{"formula": "InGaZnO4 quenched into the amorphous state at 3 K ps⁻¹", "case": "O atom (bonded to 1 In, 1 Ga and 2 Zn; to 1 Ga and 2 Zn without the defect; 3.91 Å from the defect) at interstitial H (charge -1; as H on metal; nearest metals Zn at 1.7 Å, Ga at 1.8 Å, Ga at 3.0 Å, Zn at 3.3 Å and Ga at 3.3 Å)", "xc": "DFT-r2SCAN", "remark": "such values missed their lab check; a learned potential made the glass; usually not the lowest form at this charge; includes a lasting rearrangement of the glass", "quadrupole coupling C_Q of ¹⁷O [MHz]": 2.93, "field-gradient asymmetry η": 0.12}